First-principles data

| formula | symmetry | system | functional | remark | result |
|---|---|---|---|---|---|
| B1 SrSe | - | N-for-Se substitution (NSe) | r²SCAN+rVV10 with HSE06 band edges | - | zero phonon line (electron capture at charge 0) 1.64 eV; relaxation energy (electron capture at charge 0) 0.66 eV; mean phonon energy (electron capture at charge 0) 17 meV; lower bound on the Huang Rhys factor (electron capture at charge 0) 38.7; classical barrier to nonradiative capture (electron capture at charge 0) 0.37 eV; emission peak if radiative (electron capture at charge 0) 0.98 eV |
| CdGeAsP | I212121 | O on As's site | r²SCAN with HSE06 band edges | - | zero phonon line (hole capture at charge 0) 0.81 eV; relaxation energy (hole capture at charge 0) 0.26 eV; mean phonon energy (hole capture at charge 0) 18 meV; lower bound on the Huang Rhys factor (hole capture at charge 0) 14.4; classical barrier to nonradiative capture (hole capture at charge 0) 0.28 eV; emission peak if radiative (hole capture at charge 0) 0.55 eV |
| h-BN | - | As-for-N substitution (AsN) | DFT-HSE06 | - | zero phonon line (electron capture at charge +1) 4.93 eV; relaxation energy (electron capture at charge +1) 0.58 eV; emission peak if radiative (electron capture at charge +1) 4.35 eV; emission width at 300 K (electron capture at charge +1) 0.59 eV |
| copper vanadium selenide Cu3VSe4 | #215 | F-for-Se substitution (F_Se) | r²SCAN with HSE06 band edges | - | zero phonon line (electron capture at charge +1) 1.11 eV; relaxation energy (electron capture at charge +1) 0.09 eV; emission peak if radiative (electron capture at charge +1) 1.02 eV; emission width at 300 K (electron capture at charge +1) 0.16 eV |
| Ba3ThSe5S2 | #44 | Br-for-S substitution (BrS) | r²SCAN+rVV10 with HSE06 band edges | - | zero phonon line (electron capture at charge 0) 1.61 eV; relaxation energy (electron capture at charge 0) 0.58 eV; mean phonon energy (electron capture at charge 0) 20 meV; lower bound on the Huang Rhys factor (electron capture at charge 0) 28.7; classical barrier to nonradiative capture (electron capture at charge 0) 0.46 eV; emission peak if radiative (electron capture at charge 0) 1.03 eV |
| ZnGa2Se4 | P-42m | Mg on Ga's site | r²SCAN with HSE06 band edges | further charges may be stable | zero phonon line (electron capture at charge 0) 1.68 eV; relaxation energy (electron capture at charge 0) 0.43 eV; mean phonon energy (electron capture at charge 0) 20 meV; lower bound on the Huang Rhys factor (electron capture at charge 0) 21.8; classical barrier to nonradiative capture (electron capture at charge 0) 0.92 eV; emission peak if radiative (electron capture at charge 0) 1.25 eV |
| orthorhombic MgSiN2 | Pna21 | Fe on Mg's site | r²SCAN with HSE06 band edges | - | zero phonon line (electron capture at charge +1) 3.46 eV; relaxation energy (electron capture at charge +1) 0.64 eV; mean phonon energy (electron capture at charge +1) 85 meV; lower bound on the Huang Rhys factor (electron capture at charge +1) 7.6; classical barrier to nonradiative capture (electron capture at charge +1) 3.07 eV; emission peak if radiative (electron capture at charge +1) 2.81 eV |
| paratellurite (TeO2) | - | Cu interstitial (Cu_i) | DFT-HSE06 | - | zero phonon line (electron capture at charge +2) 2.65 eV; relaxation energy (electron capture at charge +2) 1.03 eV; mean phonon energy (electron capture at charge +2) 53 meV; classical barrier to nonradiative capture (electron capture at charge +2) 0.65 eV; emission peak if radiative (electron capture at charge +2) 1.63 eV; emission width at 300 K (electron capture at charge +2) 0.62 eV |
| α-P3N5 | #15 | N vacancy (VN), 8f site, fractional coordinates 0.13, 0.36, 0.19 | r²SCAN with HSE06 band edges | further charges may be stable | zero phonon line (hole capture at charge -1) 2.54 eV; relaxation energy (hole capture at charge -1) 0.95 eV; mean phonon energy (hole capture at charge -1) 80 meV; lower bound on the Huang Rhys factor (hole capture at charge -1) 11.9; classical barrier to nonradiative capture (hole capture at charge -1) 0.66 eV; emission peak if radiative (hole capture at charge -1) 1.59 eV |
| barium platinum sulfide BaPt2S3 | #92 | F-for-S substitution (FS), site 8b, x/a = 0.17, y/b = 0.26, z/c = 0.75 | r²SCAN with HSE06 band edges | further charges may be stable | zero phonon line (electron capture at charge +1) 1.08 eV; relaxation energy (electron capture at charge +1) 0.54 eV; emission peak if radiative (electron capture at charge +1) 0.54 eV; emission width at 300 K (electron capture at charge +1) 0.40 eV |
| 2H-WSe2 | P63/mmc | Cr on W's site | r²SCAN+rVV10 with HSE06 band edges | - | zero phonon line (hole capture at charge -1) 1.01 eV; relaxation energy (hole capture at charge -1) 0.14 eV; mean phonon energy (hole capture at charge -1) 22 meV; lower bound on the Huang Rhys factor (hole capture at charge -1) 6.4; classical barrier to nonradiative capture (hole capture at charge -1) 1.37 eV; emission peak if radiative (hole capture at charge -1) 0.87 eV |
| LaSiBO5 | P31 | Al on Si's site | r²SCAN with HSE06 band edges | further charges may be stable | zero phonon line (electron capture at charge 0) 5.96 eV; relaxation energy (electron capture at charge 0) 1.37 eV; mean phonon energy (electron capture at charge 0) 58 meV; lower bound on the Huang Rhys factor (electron capture at charge 0) 23.5; classical barrier to nonradiative capture (electron capture at charge 0) 3.86 eV; emission peak if radiative (electron capture at charge 0) 4.59 eV |